Calculated properties

ordered Hf<sub>0.5</sub>Zr<sub>0.5</sub>O<sub>2</sub> (Pc), complex of La replacing Hf and N replacing O, polar orthorhombic phase, Hf and Zr in alternate (001) planes, charge +1, spin 1/2, on the O site with 2 Hf and 2 Zr at a mean 2.19 Å, about C1 symmetry, nucleus: Hf with 6 O at 1.97 to 2.27 Å and 1 N at 2.15 Å, 2.15 Å from the atom with the most spin by hybrid DFT (HSE06) (remark: this charge is never the stable one; the isotropic part lacks core polarization) → isotropic ¹⁷⁷Hf hyperfine coupling a -10.4 MHz, axial ¹⁷⁷Hf hyperfine coupling b (A∥ = a + 2b) -0.28 MHz
amorphous In-Zn oxide (In:Zn = 1:2), Zn atom (bonded to 4 O; 3.21 Å from the defect) at an O vacancy (charge +2; the missing O was bonded to 3 Zn; nearest metals Zn at 2.1 Å, Zn at 2.2 Å, Zn at 2.8 Å, Zn at 2.8 Å and Zn at 3.2 Å) by LAK on r2SCAN geometries (remark: such values missed their lab check; a learned potential made the glass) → quadrupole coupling C_Q of ⁶⁷Zn 25.9 MHz
Si(C<sub>2</sub>H<sub>5</sub>)(CH<sub>3</sub>)<sub>2</sub>-OSiH<sub>3</sub> cluster (model of a silylated oxide or low-k film) undergoing Si-O bond scission by water with H<sub>3</sub>PO<sub>4</sub> assistance in aqueous solution, adduct-free direct pathway, 1 M etchant, 3 added explicit waters by ωB97M-V/SMD//B3LYP-D4 (remark: this method missed its lab check) → Gibbs energy barrier at 25 °C (largest rise from the reactants or any minimum reached first) 99.0 kJ/mol, log10 of the Eyring rate per bond in s⁻¹ (25 °C, 1 mol/L of etchant) -4.5, log10 of the second-order Eyring rate constant per bond in L mol⁻¹ s⁻¹ (25 °C, dilute limit) -4.5
orthorhombic Mo1 N1 (Pnma), vanadium replacing Mo by RPBE on r2SCAN geometries (remark: not checked against measurements; the perfect host can distort, which makes this less sure) → solution energy (against bulk V and bulk Mo) -1.25 eV